{"compound": "ErCCl", "space_group": "C2/m", "method": "r²SCAN", "remark": "4f moments left out", "net magnetic moment [μB per atom]": 0.00}
{"compound": "HfSrS3", "space_group": "Pnma", "method": "r2SCAN+rVV10", "net magnetic moment [μB per atom]": 0.00}
{"compound": "PtGeTe", "space_group": "Pca2_1", "method": "r2SCAN+D4", "net magnetic moment [μB per atom]": 0.00}
{"compound": "Cs2OsO4", "space_group": "Pnma", "method": "r²SCAN", "net magnetic moment [μB per atom]": 0.00}
{"compound": "Ba7HgTe6", "space_group": "C2/m", "method": "PBE", "net magnetic moment [μB per atom]": 0.10}
{"compound": "Ga4P3SCl", "space_group": "Pnma", "method": "r2SCAN+D4", "net magnetic moment [μB per atom]": 0.00}
{"compound": "LaGaO3", "space_group": "I4/mcm", "method": "r²SCAN", "net magnetic moment [μB per atom]": 0.00}
{"compound": "W4K2O13", "space_group": "P6", "method": "LDA", "net magnetic moment [μB per atom]": 0.00}
{"compound": "Ba2LaGaO5", "space_group": "Ima2", "method": "r²SCAN", "net magnetic moment [μB per atom]": 0.00}
{"compound": "fluorite-type PbO2", "method": "r²SCAN", "net magnetic moment [μB per atom]": 0.00}
{"compound": "L12 PtMn3", "method": "PBE", "net magnetic moment [μB per atom]": 0.36}
{"compound": "CuScSi", "space_group": "Pnma", "method": "PBE", "net magnetic moment [μB per atom]": 0.00}
{"compound": "La2C2S", "space_group": "C2/m", "method": "r²SCAN", "net magnetic moment [μB per atom]": 0.00}
{"compound": "Ni2YB2C", "space_group": "I4/mmm", "method": "r²SCAN", "net magnetic moment [μB per atom]": 0.00}
{"compound": "GaSr2GeN", "space_group": "P2_1/m", "method": "HSE06", "net magnetic moment [μB per atom]": 0.00}
{"compound": "SnSr2S4", "space_group": "Ama2", "method": "r2SCAN+rVV10", "net magnetic moment [μB per atom]": 0.00}
{"compound": "Pd7Te4", "space_group": "P-43m", "method": "r²SCAN", "net magnetic moment [μB per atom]": 0.00}
{"compound": "1T-MoS2", "space_group": "P-3m1", "method": "r2SCAN+rVV10", "net magnetic moment [μB per atom]": 0.00}
{"compound": "In3ICl2", "space_group": "Cmcm", "method": "r2SCAN+rVV10", "net magnetic moment [μB per atom]": 0.00}
{"compound": "Au3Ag5S4", "space_group": "R-3m", "method": "r²SCAN", "net magnetic moment [μB per atom]": 0.00}
{"compound": "CrF3", "space_group": "R-3c", "method": "r2SCAN+U", "net magnetic moment [μB per atom]": 0.00}
{"compound": "Al2TiLi", "space_group": "I4/mmm", "method": "r²SCAN", "net magnetic moment [μB per atom]": 0.00}
{"compound": "PdRa2", "space_group": "Pa-3", "method": "r²SCAN", "net magnetic moment [μB per atom]": 0.00}
{"compound": "Co3YO6", "space_group": "C2/m", "method": "r²SCAN", "net magnetic moment [μB per atom]": 0.00}